Simulation summary

- (010) orthorhombic Hf1 N3 V1 Zr1 surface (Imm2, No. 44), film 4.4 angstroms in thickness: hybrid DFT (HSE06) density of states within about 0.2 eV of the Fermi level 0.251 states/eV per atom, spin polarisation near the Fermi level -32.59 %, largest spin moment on one atom 2.086 μB
- (110) monoclinic Ag8 In3 surface (C2/m, No. 12), film 7.4 angstroms in thickness: DFT (LDA) (remark: doubtful) density of states within about 0.2 eV of the Fermi level 0.387 states/eV per atom